Simulation summary

| compound | space group | case | method | remark | result |
|---|---|---|---|---|---|
| InGaZnO4 (amorphous) | - | O atom (bonded to 1 In, 1 Ga and 1 Zn; 3.41 Å from the defect) at an O vacancy (charge 0; the missing O was bonded to 1 In, 2 Ga and 1 Zn; nearest metals In at 1.6 Å, Zn at 2.0 Å, Ga at 2.3 Å, Ga at 2.5 Å and Ga at 2.8 Å) | HSE06 on r2SCAN geometries | such values missed their lab check; a learned potential made the glass | quadrupole coupling C_Q of ¹⁷O 5.43 MHz |
| a free-standing (112) film of 8 cation layers cut from tetragonal (P42/nmc) Hf0.5Zr0.5O2 | - | indexed on a 3.6 × 3.6 × 5.2 Å cell, Hf and Zr in alternate planes, with 2 × (O replaced by 2 F) on each face per 37 Å² cell | r2SCAN+rVV10 | not checked against measurements; the k-mesh can miss a band edge | ionisation energy (mean of both faces) 9.54 eV; electron affinity (mean of both faces) 4.47 eV; calculated band gap (counting any surface states) 5.08 eV |
| Si(100)-(2×1), with one NH2 and one H on each dimer, and every NH2 on the same side of the row | - | reaction N-H* + BCl3 → N-BCl2* + HCl (first ligand exchange), 1.18 nm² cell | RPBE//r2SCAN+rVV10 | not checked against measurements | adsorption energy before reaction (negative if bound) -0.15 eV; reaction energy (from the separated reactants to the separated products) -0.01 eV; reaction energy (from the separated reactants to the adsorbed products, before desorption) -0.20 eV; desorption energy of the gaseous product 0.19 eV |
| a-HfO2 (6.7 OH/nm²) | - | reaction OH* + EtSH → SEt* + H2O (EtSH = ethanethiol), 1.19 nm² supercell | rev-vdW-DF2//r2SCAN+rVV10 | not checked against measurements; one patch of a glass that a learned potential made | reaction energy (from the separated reactants to the adsorbed products) -0.65 eV; reaction energy (from the separated reactants to the separated products) 0.15 eV; reaction energy (from the separated reactants to the separated products, with the surface annealed) 0.07 eV; desorption energy of the gaseous product 0.81 eV |
| gas-phase dissociative ionization e⁻ + GeMe3(SMe) → GeMe2(SMe) + CH3⁺ + 2 e⁻ | - | - | r2SCAN-D4//ωB97X-D3(BJ) | not checked against measurements | thermochemical threshold energy at 0 K 13.17 eV |
| reaction Ru(PhEt)(chd)* → Ru(chd)* + PhEt* on Ru(10-15) | - | PhEt: ethylbenzene, chd: 1,3-cyclohexadiene | RPBE//rev-vdW-DF2 | the barrier may be too low, as DFT didn't follow the whole path | energy of the transition state relative to the gas-phase reactant -2.34 eV |
| Zn at the bcc Mo Σ3(110) twist grain boundary | - | A = 0.84 nm² per solute | RPBE | only its sign in r2SCAN was checked against measurements | Rice-Wang change in the work of separation per solute atom (negative if embrittling) (solute at its most stable site on either fracture surface) -0.92 eV |
| Mo3 adsorbed on CH3-terminated α-cristobalite SiO2(101) (4.9 Si-CH3/nm²) | - | without surface reaction | PBEsol | the same calculation in r2SCAN+rVV10 missed its lab check; rests on an intact structure that is metastable against reacting with the surface | energy of the heaped or upright form less the flat-lying form -0.16 eV |
| Cu | #225 | H_i–P_Cu defect pair, supercell of 108 sites, d_pair = 2.39 Å, no host neighbors in common, CN(H–Cu) = 5 | r²SCAN | - | displacement of P off the lattice site 0.32 Å |
| GaAs | - | (V(Ga)–Si(Ga)) defect complex, in the lowest-lying minimum on its diffusion path | r²SCAN | this method missed its lab check | lowest principal value of the elastic dipole (positive if it expands the crystal) (charge -2, Fermi level at the valence band top) -8.9 eV; middle principal value of the elastic dipole (positive if it expands the crystal) (charge -2, Fermi level at the valence band top) -8.5 eV; highest principal value of the elastic dipole (positive if it expands the crystal) (charge -2, Fermi level at the valence band top) -7.3 eV |
| bulk solid phase of ZrF4 | C2/c | etch reaction ZrF4(s) + HI(g) → ZrF3I(g) + HF(g) | HSE06-D3(BJ)//r2SCAN+rVV10 | only r2SCAN+rVV10 has a lab check's verdict | overall reaction energy per atom removed 2.52 eV |
| gaseous Mo(PhEt)(CO)2 | - | name: dicarbonyl(ethylbenzene)molybdenum | B2GP-PLYP-D3(BJ)//ωB97X-D3(BJ) | not checked against measurements | vertical ionization energy 7.12 eV; adiabatic ionization energy 6.93 eV; vertical electron affinity 1.05 eV; adiabatic electron affinity 1.31 eV; anion vertical detachment energy 1.47 eV |
| Au_6/α-Al2O3(0001) (clean surface) | - | most stable isomer not lying flat on the surface | r2SCAN+rVV10 | - | shortest Au-Au distance within the cluster 2.55 Å; shortest distance to a surface O atom 2.13 Å; net Bader charge on the cluster -0.35 e; net Hirshfeld spin moment on the cluster 0.0 μB; adhesion energy against the free cluster frozen in this shape (positive if bound) 4.45 eV |
| polar orthorhombic (Pca21) Hf0.5Zr0.5O2 with Ge on 6.25% of the cation sites and Ti on 6.25% of the cation sites | - | stress-free, one quasi-random Hf14Zr14Ge2Ti2O64 cell, single domain, axis 1 the long one and 3 along the polarization as counted from fluorite | LDA | not checked against measurements; functionals disagree widely | piezoelectric constant d33,f of a clamped film (along c) -5.73 pm/V |
| elimination of a neutral H atom from gaseous CH2ClBr⁻ (a loosely bound anionic complex) to form CHClBr⁻ | - | - | ωB97M-V//ωB97X-D3(BJ) | not checked against measurements | dissociation energy at 0 K 3.45 eV |
| benzene adsorbed on bare β-Mo2N(001) | - | coverage 0.69 × 10¹⁴ cm⁻², molecular state | rev-vdW-DF2 | the surface is metastable, as it has a lower form | shortest bond from adsorbate C to surface Mo 2.25 Å |
| loss of one H atom from adsorbed NHNH to the Hf/N-terminated HfN(100) surface, leaving NHN* and H* | - | - | optB88-vdW//rev-vdW-DF2 | not checked against measurements; the program warned about an electronic state | reaction energy (each species adsorbed separately) 0.23 eV |
| the gas-phase dissociation SF5⁻ → SF4 + F⁻ | - | - | ωB97M-V//ωB97X-D3(BJ) | not checked against measurements | dissociation energy at 0 K 2.37 eV |
| the reaction CH2NHC* → CHNHC* + H* on Ni(111) | - | - | optB88-vdW//rev-vdW-DF2 | the same calculation in rev-vdW-DF2 missed its lab check | activation barrier from the adsorbed reactant 0.83 eV |
| bare TiN(100) | - | reaction butanal → C4H8O* (in which its C bonds to the surface's N), 1.16 nm² cell, gas at 10 Pa | transition-state theory on r2SCAN+rVV10 | this method missed its lab check on sticking probabilities; the path was followed in a higher electronic state; with estimated vibrations | log10 of the prefactor of the reaction from the adsorbed state in s⁻¹ (250 °C) 13.5; log10 of the rate constant of the reaction from the adsorbed state in s⁻¹ (250 °C) 6.5 |
| Si3N4(0001) (β phase, NH2: 6.0 nm⁻², NH: 6.0 nm⁻²) | - | Mo atom (in C5MoO5; bonded to 5 C, and to N of the surface) of the adsorbed product of the step Mo(CO)6 → Mo(CO)5* + CO, surface coverage 0.67 nm⁻² | r2SCAN+rVV10 | the product may have lower forms | shortest bond length Mo-C 1.97 Å; longest bond length Mo-C 2.05 Å; bond length Mo-N (to the surface) 2.35 Å; height above the adsorbate-free surface's top heavy atom 2.3 Å |
| reaction Ir(acac)(CO)* → Ir(acac)* + CO* on Ir(211) | - | acac: acetylacetonate | optB88-vdW//rev-vdW-DF2 | this method puts whole depositions too far uphill | reaction energy (each species adsorbed separately) -0.31 eV |
| dissociation of GeCl2I into GeCl2 and I in the gas phase | - | - | r2SCAN-D4//ωB97X-D3(BJ) | not checked against measurements | bond dissociation energy at 0 K 0.99 eV |
| non-crystalline In–Ga–Zn oxide with [In]:[Ga]:[Zn] = 1:3:6 | - | O atom (bonded to 1 In and 3 Zn; 2.87 Å from the defect) at an O vacancy (charge 0; the missing O was bonded to 1 In and 2 Zn; nearest metals Zn at 1.6 Å, Zn at 1.7 Å, In at 1.9 Å, Zn at 3.0 Å and Zn at 3.0 Å) | r²SCAN | such values missed their lab check; a learned potential made the glass | quadrupole coupling C_Q of ¹⁷O -2.98 MHz; field-gradient asymmetry η 0.72 |